Relaxed structures from a DFT study of these cases:
- bis(cyclopentadienyl)dimethylhafnium adsorbed on a full inhibitor layer of butanethiol (bound by BuSH → C4H9S* + ½ H2; 5.7 per nm²) on bare Ru(0001)
- the reaction HfCp2Me2 → C12H15Hf* + H* (by C-H scission; HfCp2Me2 = bis(cyclopentadienyl)dimethylhafnium) at a full inhibitor layer of butanethiol (bound by BuSH → C4H9S* + ½ H2; 5.7 per nm²) on bare Ru(0001)
- the reaction [C4H9S]* + HfCp2Me2 → Me* + [C4H9S]Hf(C5H5)2Me (HfCp2Me2 = bis(cyclopentadienyl)dimethylhafnium) at a full inhibitor layer of butanethiol (bound by BuSH → C4H9S* + ½ H2; 5.7 per nm²) on bare Ru(0001)
- the reaction HfCp2Me2 → Hf(C5H5)Me2* + C5H5* (HfCp2Me2 = bis(cyclopentadienyl)dimethylhafnium) at a full inhibitor layer of butanethiol (bound by BuSH → C4H9S* + ½ H2; 5.7 per nm²) on bare Ru(0001)
- bis(cyclopentadienyl)dimethylhafnium adsorbed on a full inhibitor layer of butanethiol (bound by BuSH → C4H9S* + ½ H2; 5.7 per nm²), less one molecule per cell, on bare Ru(0001)
- the reaction HfCp2Me2 → C12H15Hf* + H* (by C-H scission; HfCp2Me2 = bis(cyclopentadienyl)dimethylhafnium) at a full inhibitor layer of butanethiol (bound by BuSH → C4H9S* + ½ H2; 5.7 per nm²), less one molecule per cell, on bare Ru(0001)
- the reaction [C4H9S]* + HfCp2Me2 → Me* + [C4H9S]Hf(C5H5)2Me (HfCp2Me2 = bis(cyclopentadienyl)dimethylhafnium) at a full inhibitor layer of butanethiol (bound by BuSH → C4H9S* + ½ H2; 5.7 per nm²), less one molecule per cell, on bare Ru(0001)

They can include metastable forms and reference structures, such as a clean host or a free molecule. Learned potentials proposed many of the starting structures, and made any amorphous part.

A slab (C44H88HfRu100S8), relaxed in r2SCAN+rVV10 with the first 50 atoms held:
241
Lattice="13.485 0 0 -6.7425 11.6784 0 0 0 32.5" pbc="T T F"
Ru 0 1.557 6
Ru 2.697 1.557 6
Ru 5.394 1.557 6
Ru 8.091 1.557 6
Ru 10.788 1.557 6
Ru -1.349 3.893 6
Ru 1.348 3.893 6
Ru 4.045 3.893 6
Ru 6.742 3.893 6
Ru 9.439 3.893 6
Ru -2.697 6.229 6
Ru 0 6.229 6
Ru 2.697 6.229 6
Ru 5.394 6.229 6
Ru 8.091 6.229 6
Ru -4.046 8.564 6
Ru -1.349 8.564 6
Ru 1.348 8.564 6
Ru 4.045 8.564 6
Ru 6.742 8.564 6
Ru -5.394 10.9 6
Ru -2.697 10.9 6
Ru 0 10.9 6
Ru 2.697 10.9 6
Ru 5.394 10.9 6
Ru 1.348 0.779 8.126
Ru 4.045 0.779 8.126
Ru 6.742 0.779 8.126
Ru 9.439 0.779 8.126
Ru 12.136 0.779 8.126
Ru 0 3.114 8.126
Ru 2.697 3.114 8.126
Ru 5.394 3.114 8.126
Ru 8.091 3.114 8.126
Ru 10.788 3.114 8.126
Ru -1.349 5.45 8.126
Ru 1.348 5.45 8.126
Ru 4.045 5.45 8.126
Ru 6.742 5.45 8.126
Ru 9.439 5.45 8.126
Ru -2.697 7.786 8.126
Ru 0 7.786 8.126
Ru 2.697 7.786 8.126
Ru 5.394 7.786 8.126
Ru 8.091 7.786 8.126
Ru -4.046 10.121 8.126
Ru -1.349 10.121 8.126
Ru 1.348 10.121 8.126
Ru 4.045 10.121 8.126
Ru 6.742 10.121 8.126
Ru 5.388 1.559 10.237
Ru 8.093 1.554 10.244
Ru 10.789 1.561 10.235
Ru -1.358 3.891 10.247
Ru 6.738 3.899 10.247
Ru -2.704 6.24 10.237
Ru -0.008 6.225 10.233
Ru 5.4 6.237 10.247
Ru -4.046 8.57 10.235
Ru 4.054 8.564 10.233
Ru -2.701 10.905 10.233
Ru 0.005 10.906 10.247
Ru 2.704 10.904 10.235
Ru 0.006 1.545 10.259
Ru 2.683 1.563 10.261
Ru 1.359 3.883 10.251
Ru 4.042 3.887 10.254
Ru 9.448 3.897 10.255
Ru 2.696 6.231 10.259
Ru 8.094 6.23 10.252
Ru -1.354 8.557 10.256
Ru 1.356 8.555 10.253
Ru 6.744 8.564 10.26
Ru -5.386 10.907 10.252
Ru 5.395 10.901 10.261
Ru 1.352 0.775 12.303
Ru 4.028 0.763 12.315
Ru 6.785 0.777 12.315
Ru 9.456 0.767 12.303
Ru 0.017 3.115 12.318
Ru 5.406 3.1 12.317
Ru 10.788 3.099 12.33
Ru 8.089 3.159 12.31
Ru -1.35 5.443 12.305
Ru 4.045 5.417 12.312
Ru 9.424 5.424 12.326
Ru 1.325 5.471 12.3
Ru 6.743 5.467 12.278
Ru -2.693 7.763 12.326
Ru 0.002 7.8 12.324
Ru 2.705 7.769 12.328
Ru 5.43 7.767 12.341
Ru 8.071 7.79 12.332
Ru -4.039 10.137 12.31
Ru -1.34 10.116 12.303
Ru 1.349 10.136 12.316
Ru 4.049 10.122 12.314
Ru 6.762 10.161 12.287
Ru 12.18 0.748 12.351
Ru 2.694 3.14 12.368
S 5.374 1.496 14.031
S 4.062 8.576 14.019
S 0.009 9.332 14.047
S 10.727 1.545 14.091
S -0.144 4.614 14.072
S -4.093 8.617 14.063
S 3.609 4.31 14.313
S 8.607 4.379 14.283
H 7.016 6.194 14.757
H -4.393 11.383 14.9
H -5.959 10.641 15.032
H 6.346 4.593 15.141
C 7.238 5.221 15.216
H 1.846 5.763 15.202
H 8.687 1.531 15.331
C 9.697 1.22 15.613
H 3.664 1.83 15.626
H -1.7 3.698 15.582
C 2.801 5.387 15.575
H -2.19 6.138 15.579
C -5.01 10.768 15.569
H 5.041 10.763 15.572
H 9.71 0.133 15.714
C 4.651 1.369 15.723
C -0.907 4.431 15.733
H 3.484 6.232 15.667
C -4.348 9.418 15.733
C 3.994 8.916 15.831
H 4.519 0.296 15.897
H 1.298 1.778 15.911
C 0.023 9.085 15.87
H 2.983 9.298 16
H -0.224 0.943 16.108
H 0.763 8.302 16.056
H -0.969 8.691 16.111
H -3.348 9.495 16.174
H 6.039 9.452 16.174
H -0.302 11.168 16.186
C -1.427 5.749 16.265
H -0.611 6.478 16.267
H 4.097 7.958 16.342
H -4.944 8.718 16.328
C 5.049 9.914 16.265
H -0.139 3.999 16.381
H 1.351 10.673 16.43
C 0.733 1.14 16.599
H 5.556 3.105 16.583
C 0.314 10.374 16.613
H 10.204 3.007 16.662
C 7.681 5.399 16.657
H 8.604 5.992 16.683
H 6.49 1.634 16.813
C 5.471 2.036 16.806
H 2.042 3.762 16.763
C 10.193 1.93 16.853
C 2.662 4.657 16.896
C -5.258 11.52 16.868
H 11.224 1.633 17.075
H 7.935 4.418 17.082
H 6.39 7.058 17.108
H 3.646 4.299 17.22
H 2.444 0.057 17.352
H 0.541 1.702 17.518
H 5.687 5.493 17.465
C 6.62 6.068 17.523
H -3.141 7.454 17.64
H -5.82 10.888 17.567
H 10.624 4.943 17.65
C -1.995 5.612 17.676
H 1.087 5.91 17.657
C 4.819 10.395 17.698
H 3.8 10.786 17.78
H 8.317 2.103 17.88
H 5.478 11.246 17.893
C 2.064 5.537 17.988
C 9.302 1.662 18.065
H 3.774 2.171 18.106
H 2.697 6.424 18.123
C 0.059 10.262 18.116
H 9.133 0.584 18.174
C 4.815 1.835 18.169
H -1.254 5.128 18.326
C -2.401 6.953 18.271
H -0.989 9.986 18.282
H 4.781 0.762 18.391
H -1.54 7.622 18.359
H 0.818 8.245 18.437
H 4.352 8.479 18.63
H 0.192 11.252 18.567
H 6.053 8.911 18.681
H 2.02 9.513 18.664
C 0.967 9.259 18.816
C 5.042 9.319 18.752
C 7.075 6.195 18.971
H 7.978 6.806 19.04
H -3.209 10.742 18.982
H 5.526 3.648 19.118
H 1.252 3.934 19.203
C 5.52 2.57 19.299
H 10.034 3.304 19.279
C 1.912 4.798 19.31
H -2.834 6.846 19.267
H 2.27 1.243 19.383
H 6.56 2.246 19.396
C 9.89 2.224 19.352
H 7.315 5.214 19.389
H 8.056 9.295 19.375
H 10.866 1.777 19.563
H 6.309 6.649 19.604
H 2.879 4.428 19.664
H 6.784 11.45 19.684
H 4.905 9.71 19.763
C -3.382 10.065 19.803
H 0.782 9.235 19.892
C -4.559 9.301 20.011
H 1.496 5.44 20.09
H 9.242 2.03 20.21
C 1.692 1.147 20.288
H 5.027 2.394 20.258
C 0.513 0.372 20.447
C -2.48 9.769 20.849
H -1.504 10.207 20.987
C -4.377 8.535 21.184
C 1.958 1.787 21.52
H 8.386 7.862 21.62
H 2.793 2.436 21.73
C -3.098 8.832 21.704
C 0.061 0.534 21.775
Hf -4.47 10.978 21.848
H 12.684 0.058 22.216
C 0.958 1.4 22.438
H 4.702 0.695 22.467
H -2.681 8.438 22.619
C 3.963 0.139 23.056
H 7 9.486 23.235
H 0.908 1.688 23.477
C -5.569 10.006 23.538
H -2.234 11.016 23.566
H 3.588 0.827 23.821
H -4.935 9.263 24.033
H -5.863 10.748 24.289

A slab (C44H88HfRu100S8), relaxed in r2SCAN+rVV10 with the first 50 atoms held:
241
Lattice="13.485 0 0 -6.7425 11.6784 0 0 0 32.5" pbc="T T F"
Ru 0 1.557 6
Ru 2.697 1.557 6
Ru 5.394 1.557 6
Ru 8.091 1.557 6
Ru 10.788 1.557 6
Ru -1.349 3.893 6
Ru 1.348 3.893 6
Ru 4.045 3.893 6
Ru 6.742 3.893 6
Ru 9.439 3.893 6
Ru -2.697 6.229 6
Ru 0 6.229 6
Ru 2.697 6.229 6
Ru 5.394 6.229 6
Ru 8.091 6.229 6
Ru -4.046 8.564 6
Ru -1.349 8.564 6
Ru 1.348 8.564 6
Ru 4.045 8.564 6
Ru 6.742 8.564 6
Ru -5.394 10.9 6
Ru -2.697 10.9 6
Ru 0 10.9 6
Ru 2.697 10.9 6
Ru 5.394 10.9 6
Ru 1.348 0.779 8.126
Ru 4.045 0.779 8.126
Ru 6.742 0.779 8.126
Ru 9.439 0.779 8.126
Ru 12.136 0.779 8.126
Ru 0 3.114 8.126
Ru 2.697 3.114 8.126
Ru 5.394 3.114 8.126
Ru 8.091 3.114 8.126
Ru 10.788 3.114 8.126
Ru -1.349 5.45 8.126
Ru 1.348 5.45 8.126
Ru 4.045 5.45 8.126
Ru 6.742 5.45 8.126
Ru 9.439 5.45 8.126
Ru -2.697 7.786 8.126
Ru 0 7.786 8.126
Ru 2.697 7.786 8.126
Ru 5.394 7.786 8.126
Ru 8.091 7.786 8.126
Ru -4.046 10.121 8.126
Ru -1.349 10.121 8.126
Ru 1.348 10.121 8.126
Ru 4.045 10.121 8.126
Ru 6.742 10.121 8.126
Ru 8.106 1.55 10.221
Ru 5.389 1.556 10.244
Ru 10.794 1.556 10.23
Ru -1.351 3.885 10.247
Ru 9.449 3.889 10.245
Ru -2.702 6.234 10.233
Ru -0.001 6.22 10.23
Ru 5.396 6.237 10.242
Ru 8.083 6.239 10.249
Ru -4.046 8.57 10.235
Ru -1.346 8.555 10.238
Ru 1.354 8.557 10.245
Ru 4.053 8.567 10.235
Ru 6.743 8.564 10.242
Ru 0.01 10.907 10.241
Ru 2.708 10.904 10.245
Ru 0.013 1.547 10.267
Ru 2.68 1.556 10.258
Ru 1.361 3.884 10.264
Ru 4.04 3.889 10.265
Ru 6.734 3.895 10.253
Ru 2.694 6.228 10.264
Ru -5.388 10.909 10.269
Ru -2.703 10.902 10.271
Ru 5.398 10.9 10.267
Ru 1.349 0.778 12.318
Ru 4.033 0.764 12.333
Ru 6.776 0.782 12.289
Ru 9.452 0.779 12.305
Ru -0.001 3.12 12.332
Ru 5.407 3.102 12.321
Ru 8.092 3.148 12.292
Ru 10.786 3.114 12.322
Ru -1.334 5.439 12.28
Ru 4.04 5.43 12.323
Ru 6.766 5.449 12.325
Ru 9.466 5.433 12.302
Ru 1.317 5.486 12.321
Ru -2.681 7.764 12.3
Ru 0.004 7.811 12.309
Ru 2.7 7.766 12.324
Ru 5.431 7.768 12.32
Ru 8.088 7.802 12.321
Ru -1.341 10.118 12.294
Ru 1.337 10.122 12.318
Ru 4.052 10.125 12.329
Ru -4.055 10.154 12.349
Ru 6.759 10.154 12.293
Ru 12.18 0.745 12.353
Ru 2.699 3.127 12.364
S -4.001 8.476 14.034
S 4.079 8.52 14.01
S 5.454 1.326 14.076
S 10.787 1.545 14.074
S 8.006 4.614 14.12
S -0.138 4.676 14.123
S 0.077 9.274 14.1
S 3.664 4.184 14.269
H 8.802 0.969 15.263
H -1.763 6.031 15.258
H -2.097 4.3 15.444
H 1.296 7.728 15.428
C -1.32 5.067 15.518
H 2.39 5.834 15.527
H 6.442 8.179 15.457
C 9.85 0.964 15.57
H 6.244 4.051 15.617
H 9.562 6.746 15.642
H -1.471 11.176 15.589
H 6.832 0.321 15.721
C 5.752 0.475 15.685
C 7.331 4.001 15.739
H 1.766 4.193 15.71
C 2.674 4.795 15.709
C -4.099 7.819 15.748
C 0.634 8.551 15.711
H 3.414 11.601 15.696
H 7.625 2.952 15.802
C 4.354 8.326 15.825
H 5.831 11.227 15.823
H 5.698 6.657 15.871
H 8.344 7.95 16.037
H 2.175 9.971 15.998
C 5.707 7.722 16.131
H 3.53 7.712 16.189
H -0.258 8.135 16.183
H -0.367 2.123 16.264
H 4.262 9.325 16.259
C 6.715 11.612 16.309
C 0.265 1.291 16.537
H 9.962 2.853 16.575
H -3.064 9.534 16.552
C 1.34 9.572 16.577
H 7.634 5.868 16.732
H -2.164 8.033 16.66
H -5.575 9.783 16.684
H 4.185 1.44 16.769
C 10.081 1.79 16.814
C -3.166 8.463 16.758
H 0.674 10.413 16.776
C -5.672 10.85 16.764
C 5.252 1.241 16.889
C 7.823 4.81 16.923
C -0.641 5.097 16.869
H 0.114 5.891 16.88
H 5.745 2.214 16.95
H -0.101 4.161 17.035
C 3.448 4.607 17.003
H 8.911 4.709 17.021
H 4.351 5.223 16.983
C 1.545 1.375 17.131
H 3.794 3.57 17.06
H 11.103 1.659 17.176
C 2.049 0.062 17.262
H 2.043 2.283 17.434
H 8.081 1.657 17.555
C 6.106 7.965 17.586
H 6.194 9.043 17.73
H -3.733 11.46 17.66
H -2.284 6.156 17.751
H 7.105 7.556 17.754
H 2.116 7.947 17.751
H 4.336 11.108 17.755
C 9.086 1.401 17.905
C 1.815 8.987 17.908
H 9.093 0.314 18.033
C -1.631 5.319 18.009
H -2.284 4.443 18.095
H 1.622 4.469 18.124
H 6.068 4.538 18.135
H -1.662 11.13 18.065
C 5.511 0.454 18.17
C 7.149 4.402 18.233
C 2.605 4.933 18.237
C -3.717 8.245 18.169
H 2.708 9.52 18.242
H 6.587 0.294 18.282
H 2.416 6.011 18.279
H -4.067 7.211 18.26
H -4.606 8.868 18.277
H 7.294 3.333 18.399
H -0.948 2.776 18.543
H 4.15 7.8 18.522
H 5.104 6.325 18.584
C 5.16 7.41 18.637
H -0.184 8.626 18.635
C 4.83 10.98 18.719
Hf 0.143 0.181 18.867
C 0.756 9.042 18.994
H 4.789 9.92 18.971
H 9.447 3.157 19.12
C 9.37 2.076 19.237
H -2.314 9.536 19.216
H 3.888 1.284 19.337
C -0.942 5.585 19.342
H -0.297 6.464 19.278
H -1.922 7.83 19.293
C -2.746 8.537 19.298
H 0.56 10.073 19.3
C 4.968 1.135 19.416
C -0.417 2.282 19.356
C 7.663 5.172 19.443
H 7.432 6.235 19.37
H 0.519 2.834 19.51
H 8.748 5.082 19.54
H 4.22 11.485 19.479
H 5.424 2.119 19.552
H 3.279 3.368 19.568
C 3.204 4.457 19.553
H -0.323 4.74 19.635
H 5.497 7.67 19.644
H 10.318 1.733 19.652
H 4.207 4.854 19.724
H 1.053 8.481 19.883
H -3.806 10.806 19.909
H 8.584 1.874 19.969
H 7.673 9.008 19.965
H -1.668 5.754 20.14
H 5.16 0.547 20.317
H -1.007 2.408 20.268
H -3.237 8.464 20.271
C -4.781 10.953 20.339
H 2.58 4.759 20.398
H 7.217 4.8 20.369
C 7.649 10.009 20.367
C 1.513 0.45 20.975
H 2.078 1.363 21.096
C 6.56 10.6 21.051
H 5.604 10.137 21.237
C 0.189 0.226 21.421
H -0.432 0.94 21.937

A slab (C32H72Ru100S8), relaxed in r2SCAN+rVV10 with the first 50 atoms held:
212
Lattice="13.485 0 0 -6.7425 11.6784 0 0 0 27.5" pbc="T T F"
Ru 0 1.557 6
Ru 2.697 1.557 6
Ru 5.394 1.557 6
Ru 8.091 1.557 6
Ru 10.788 1.557 6
Ru -1.349 3.893 6
Ru 1.348 3.893 6
Ru 4.045 3.893 6
Ru 6.742 3.893 6
Ru 9.439 3.893 6
Ru -2.697 6.229 6
Ru 0 6.229 6
Ru 2.697 6.229 6
Ru 5.394 6.229 6
Ru 8.091 6.229 6
Ru -4.046 8.564 6
Ru -1.349 8.564 6
Ru 1.348 8.564 6
Ru 4.045 8.564 6
Ru 6.742 8.564 6
Ru -5.394 10.9 6
Ru -2.697 10.9 6
Ru 0 10.9 6
Ru 2.697 10.9 6
Ru 5.394 10.9 6
Ru 1.348 0.779 8.126
Ru 4.045 0.779 8.126
Ru 6.742 0.779 8.126
Ru 9.439 0.779 8.126
Ru 12.136 0.779 8.126
Ru 0 3.114 8.126
Ru 2.697 3.114 8.126
Ru 5.394 3.114 8.126
Ru 8.091 3.114 8.126
Ru 10.788 3.114 8.126
Ru -1.349 5.45 8.126
Ru 1.348 5.45 8.126
Ru 4.045 5.45 8.126
Ru 6.742 5.45 8.126
Ru 9.439 5.45 8.126
Ru -2.697 7.786 8.126
Ru 0 7.786 8.126
Ru 2.697 7.786 8.126
Ru 5.394 7.786 8.126
Ru 8.091 7.786 8.126
Ru -4.046 10.121 8.126
Ru -1.349 10.121 8.126
Ru 1.348 10.121 8.126
Ru 4.045 10.121 8.126
Ru 6.742 10.121 8.126
Ru 2.687 1.554 10.23
Ru 5.408 1.566 10.25
Ru 10.785 1.558 10.235
Ru -1.346 3.895 10.237
Ru 0 6.227 10.236
Ru 5.394 6.234 10.234
Ru 8.082 6.224 10.232
Ru -4.042 8.569 10.233
Ru 4.055 8.572 10.239
Ru 6.741 8.566 10.239
Ru -2.703 10.901 10.229
Ru 2.709 10.894 10.246
Ru 5.395 10.905 10.243
Ru 0.008 1.554 10.256
Ru 8.098 1.562 10.262
Ru 1.349 3.891 10.255
Ru 4.058 3.887 10.251
Ru 6.753 3.889 10.256
Ru 9.428 3.877 10.276
Ru -2.692 6.23 10.268
Ru 2.696 6.236 10.25
Ru -1.351 8.559 10.256
Ru 1.356 8.553 10.259
Ru -5.389 10.907 10.254
Ru 0.005 10.914 10.252
Ru 12.168 0.736 12.287
Ru 1.336 0.773 12.296
Ru 4.033 0.779 12.279
Ru 6.719 0.787 12.339
Ru 9.461 0.786 12.322
Ru 0.02 3.079 12.334
Ru 2.671 3.103 12.322
Ru 5.392 3.103 12.335
Ru 10.834 3.109 12.309
Ru 4.056 5.445 12.308
Ru -1.328 5.49 12.322
Ru 1.398 5.459 12.306
Ru 6.759 5.459 12.293
Ru 9.437 5.472 12.305
Ru -2.697 7.766 12.334
Ru -0.001 7.79 12.333
Ru 2.71 7.789 12.328
Ru 5.438 7.778 12.321
Ru 8.098 7.811 12.287
Ru -1.322 10.112 12.295
Ru 1.349 10.14 12.309
Ru -4.055 10.163 12.337
Ru 4.072 10.154 12.331
Ru 6.751 10.17 12.282
Ru 8.137 3.09 12.632
S -1.324 3.943 14.008
S 4.108 8.602 14.031
S 5.239 1.52 14.117
S 2.715 4.677 14.067
S 7.902 4.849 14.147
S -4.145 8.615 14.067
S -0.061 9.332 14.065
S 9.237 1.837 14.356
H 7.758 0.139 15.317
H -2.867 11.606 15.283
H 3.236 1.569 15.425
C 4.139 0.961 15.527
H 6.309 3.799 15.589
H 7.76 7.622 15.566
H 7.737 9.399 15.645
C 8.187 1.074 15.682
C 6.946 4.679 15.724
H -1.365 8.31 15.75
C 8.383 8.516 15.657
H 5.024 10.026 15.708
C -1.631 3.899 15.822
H 1.073 4.788 15.779
C 2.118 5.106 15.752
H 6.302 5.563 15.753
H 2.148 6.198 15.784
C -0.621 9.108 15.806
C 4.241 9.263 15.751
H 7.37 1.774 15.87
H 10.764 3.922 15.927
H 3.283 9.763 15.911
H 11.989 1.773 15.996
H -1.117 10.038 16.099
H 0.04 2.596 16.185
H -1.211 4.823 16.229
H 1.1 7.934 16.298
C -1.025 2.657 16.443
H 2.932 3.386 16.743
H 3.807 7.387 16.714
H 5.517 7.796 16.67
C 0.547 8.783 16.717
H 1.236 9.634 16.713
H 9.783 0.098 16.756
H 3.983 4.795 16.778
H -3.582 7.566 16.821
C 4.515 8.218 16.814
H 5.693 0.472 16.921
C 9.047 0.894 16.924
C 4.783 1.079 16.89
H 8.488 3.703 16.856
C 2.936 4.475 16.861
C 7.847 4.589 16.937
C -4.206 8.466 16.873
H -3.519 9.32 16.862
H 8.521 5.455 16.957
H 9.634 1.806 17.083
H 5.096 2.115 17.073
H -1.594 7.186 17.74
H -0.058 6.33 17.844
H -3.295 11.312 17.767
C 3.84 0.629 18.004
H 2.969 1.294 18.029
C -1.192 2.636 17.959
C 0.12 8.464 18.15
H 0.902 11.377 18.054
H 12.31 0.483 18.16
C 8.244 0.606 18.189
H 11.233 2.754 18.21
H 6.385 3.663 18.216
C 7.049 4.535 18.235
C 2.381 4.847 18.233
H 7.812 7.593 18.176
C 8.479 8.464 18.172
C 4.394 8.831 18.208
H 7.829 9.347 18.197
H 7.524 1.419 18.345
H 1.336 4.521 18.291
H 6.392 5.412 18.288
H 2.36 5.939 18.328
C -0.641 7.149 18.27
H 3.372 9.208 18.333
H 5.051 9.706 18.273
H 0.41 1.231 18.363
H -0.682 3.504 18.394
H -0.491 9.287 18.541
C -0.656 1.351 18.576
H 1.015 8.423 18.78
H 4.222 4.518 19.336
H -0.854 6.902 19.312
H 4.088 6.974 19.288
H 5.763 7.524 19.268
C 4.725 7.86 19.332
H 3.092 11.313 19.301
C 9.126 0.457 19.422
C 4.523 0.602 19.365
H 3.116 3.145 19.353
H 8.584 3.594 19.44
C 3.167 4.236 19.384
H -3.491 7.542 19.42
C -4.116 8.438 19.408
H -3.448 9.303 19.425
H -1.404 11.553 19.374
C 7.942 4.478 19.466
H 8.591 5.356 19.516
H 9.711 1.364 19.595
H 4.955 1.577 19.609
H 12.696 1.334 19.66
H 3.827 0.336 20.164
H 8.535 0.263 20.32
H 4.586 8.322 20.312
H -4.703 8.449 20.328
H 7.358 4.44 20.388
H 2.776 4.559 20.35
